Computed values

We ran r2SCAN on Fe on Ga's site at the perfect screw dislocation in GaAs in F-43m (Burgers vector 1/2⟨110⟩, line along ⟨110⟩, core structure: glide set, reconstructed with a double period, one defect per 16.0 Å of line) (remark: this method missed its lab check in Si) and found that its E_b to the dislocation (q = -1, E_b > 0 attractive) is 0.49 eV and its E_b to the dislocation (q = 0, E_b > 0 attractive) is 0.26 eV.

We ran RPBE on PBEsol geometries on Fe replacing Mo at a ⟨100⟩ dislocation of edge character in molybdenum (Mo) in Im-3m, No. 229 (Burgers vector ⟨100⟩, line along ⟨011⟩, glide plane (011), one defect per 8.9 Å of line) (remark: the same calculation in r2SCAN missed its lab check in other metals) and found that its defect–dislocation interaction energy, with attraction counted as positive is 1.34 eV.

When O interstitial at the P-core 30° Shockley partial dislocation in indium monophosphide (InP) in F-43m, No. 216 (Burgers vector 1/6⟨112⟩, line along ⟨110⟩, glide plane (111), core structure: glide set, with its core atoms paired along the line, one defect per 16.7 Å of line) is calculated with r2SCAN (remark: this method missed its lab check in Si), the E_b to the dislocation (q = 0, E_b > 0 attractive) is 0.88 eV.

We ran dielectric-dependent r²SCAN hybrid on r²SCAN geometries on substitutional Pd on the Ge site at the 90° Shockley partial dislocation in germanium (Ge) in Fd-3m, No. 227 (Burgers vector 1/6⟨112⟩, line along ⟨110⟩, glide plane (111), core structure: glide set, with the double-period reconstruction, one defect per 16.1 Å of line) (remark: the same calculation in r2SCAN missed its lab check in Si; an electronic state is unsure) and found that its segregation energy from the bulk (charge state 0) to the dislocation core (charge state -2), Fermi level at mid-gap, sign chosen so that positive means attraction is 1.08 eV.

When Si-site W impurity at the Frank partial bounding an extrinsic stacking fault in elemental silicon (Si) in Fd-3m, No. 227 (Burgers vector 1/3⟨111⟩, line along ⟨110⟩, fault plane (111), core structure: 5/7 ring, with every atom fourfold, one defect per 15.4 Å of line) is calculated with HSE06 on r²SCAN geometries (remark: the same calculation in r2SCAN missed its lab check), the E_b to the dislocation (q = 0, E_b > 0 attractive) is 1.52 eV and the E_b to the dislocation (q = -1, E_b > 0 attractive) is 1.88 eV.

When an interstitial nitrogen atom at a ⟨100⟩-type edge dislocation in elemental tantalum (Ta) in Im-3m, No. 229 (Burgers vector ⟨100⟩, line along ⟨011⟩, glide plane (011), one defect per 9.3 Å of line) is calculated with RPBE on PBEsol geometries (remark: the same calculation in r2SCAN missed its lab check), the defect–dislocation interaction energy, with attraction counted as positive is 0.53 eV.

We ran PBEsol on substitutional Bi (Cu site) at the 1/2⟨110⟩ dislocation of 60° character in copper (Cu) in Fm-3m, No. 225 (Burgers vector 1/2⟨110⟩, line along ⟨110⟩, glide plane (111), one defect per 7.6 Å of line) (remark: the same calculation in r2SCAN missed its lab check) and found that its defect–dislocation interaction energy, with attraction counted as positive is 0.74 eV.

We ran dielectric-dependent r²SCAN hybrid on r²SCAN geometries on Sn on Si's site at the C core of the Frank partial of vacancy type in SiC in P63mc (4H polytype, Burgers vector 1/4[0001], line along ⟨11-20⟩, fault plane (0001), lowest core structure found, one defect per 12.3 Å of line) (remark: the same calculation in r2SCAN missed its lab check in Si) and found that its E_b to the dislocation (q = 0, E_b > 0 attractive) is 1.44 eV.

We ran HSE06 on r²SCAN geometries on magnesium interstitial at a perfect basal screw dislocation with b = 1/3⟨11-20⟩ in aluminium nitride (AlN) in P63mc, No. 186 (Burgers vector 1/3⟨11-20⟩, line along ⟨11-20⟩, core structure: shuffle set, in the middle of a six-membered ring, one defect per 12.4 Å of line) (remark: the same calculation in r2SCAN missed its lab check in Si; the core shifts or is rebuilt, so it depends on the defects' spacing) and found that its segregation energy from the bulk (charge state +2) to the dislocation core (charge state +1), Fermi level at mid-gap, sign chosen so that positive means attraction is 1.97 eV, its E_b to the dislocation (q = +2, E_b > 0 attractive) is 1.47 eV, its E_b to the dislocation (q = 0, E_b > 0 attractive) is 5.87 eV and its E_b to the dislocation (q = -2, E_b > 0 attractive) is 6.68 eV.

We ran dielectric-dependent r²SCAN hybrid on r²SCAN geometries on substitutional P on the B site at the B-core 30° Shockley partial in boron monoarsenide (BAs) in F-43m, No. 216 (Burgers vector 1/6⟨112⟩, line along ⟨110⟩, glide plane (111), core structure: glide set, with its core atoms paired along the line, one defect per 13.5 Å of line) (remark: the same calculation in r2SCAN missed its lab check in Si; includes the potential of a charged line, which depends on the cell) and found that its segregation energy from the bulk (charge state +2) to the dislocation core (charge state +1), Fermi level at mid-gap, sign chosen so that positive means attraction is 1.81 eV.

We ran HSE06 on r²SCAN geometries on Cu interstitial at the Al-core 90° Shockley partial dislocation in aluminium arsenide (AlAs) in F-43m, No. 216 (Burgers vector 1/6⟨112⟩, line along ⟨110⟩, glide plane (111), core structure: glide set, with the double-period reconstruction, one defect per 16.1 Å of line) (remark: the same calculation in r2SCAN missed its lab check in Si; includes the potential of a charged line, which depends on the cell) and found that its segregation energy to the dislocation with E_F at VBM + 0.94 eV, sign chosen so that positive means attraction is 0.92 eV and its segregation energy to the dislocation with E_F at VBM + 1.68 eV, sign chosen so that positive means attraction is 0.92 eV.

When substitutional O on the P site at the P core of a Lomer dislocation in gallium monophosphide (GaP) in F-43m, No. 216 (Burgers vector 1/2⟨110⟩, line along ⟨110⟩, glide plane (001), core structure: 5/7 ring, one defect per 15.4 Å of line) is calculated with HSE06 on r²SCAN geometries (remark: the same calculation in r2SCAN missed its lab check in Si; includes the potential of a charged line, which depends on the cell; the crystal between the cell's cores is strongly sheared), the segregation energy to the dislocation with E_F at VBM + 0.37 eV, sign chosen so that positive means attraction is 1.43 eV and the segregation energy to the dislocation with E_F at VBM + 1.59 eV, sign chosen so that positive means attraction is 2.19 eV.

When Al on Cd's site at the Cd core of the Frank partial of interstitial type in cadmium(II) telluride (CdTe) in F-43m, No. 216 (Burgers vector 1/3⟨111⟩, line along ⟨110⟩, fault plane (111), lowest core structure found, one defect per 18.5 Å of line) is calculated with r2SCAN (remark: this method missed its lab check in Si; includes the potential of a charged line, which depends on the cell), the E_b to the dislocation (q = +1, E_b > 0 attractive) is 0.54 eV.

We ran r2SCAN on Au on Al's site at the Al core of the 90° Shockley partial in AlSb in F-43m (Burgers vector 1/6⟨112⟩, line along ⟨110⟩, glide plane (111), core structure: glide set, with the double-period reconstruction, one defect per 17.5 Å of line) (remark: this method missed its lab check in Si) and found that its segregation energy to the dislocation with E_F at VBM + 0.31 eV, sign chosen so that positive means attraction is 1.60 eV and its segregation energy to the dislocation with E_F at VBM + 0.85 eV, sign chosen so that positive means attraction is 0.88 eV.

When substitutional Cu on the Ga site at a perfect basal ⟨a⟩ screw dislocation in gallium mononitride (GaN) in P63mc, No. 186 (Burgers vector 1/3⟨11-20⟩, line along ⟨11-20⟩, core structure: shuffle set, in the middle of a six-membered ring, one defect per 12.7 Å of line) is calculated with dielectric-dependent r²SCAN hybrid on r²SCAN geometries (remark: the same calculation in r2SCAN missed its lab check in Si), the E_b to the dislocation (q = -1, E_b > 0 attractive) is 1.20 eV.

We ran HSE06 on r²SCAN geometries on Al-site Mg at the 30° P-core Shockley partial in aluminum monophosphide (AlP) in F-43m, No. 216 (Burgers vector 1/6⟨112⟩, line along ⟨110⟩, glide plane (111), core structure: glide set, with its core atoms paired along the line, one defect per 15.5 Å of line) (remark: the same calculation in r2SCAN missed its lab check in Si; includes the potential of a charged line, which depends on the cell) and found that its E_b to the dislocation (q = -1, E_b > 0 attractive) is 0.65 eV.